monoclinic W₂MoS₆ (Cm, no. 8), (001) biaxial strain, ε = -1.2%; rVV10 (remark: without LO-TO splitting); maximum zone-center phonon frequency (no LO-TO splitting): 429 cm-1